Computed values

Task: estimate the r2SCAN result for the Sb$_\text{Si}$–B$_\text{Si}$ center in elemental silicon-I (charge 0, C3v symmetry, local vibrational mode: the highest of 2, 2-fold degenerate).
Answer: harm. freq. 637 1/cm, harmonic wavenumber for a supercell of 64 lattice sites with single-k-point sampling 642 1/cm and harmonic local-mode frequency with boron-10 substituted for the defect's boron-11 atom 662 1/cm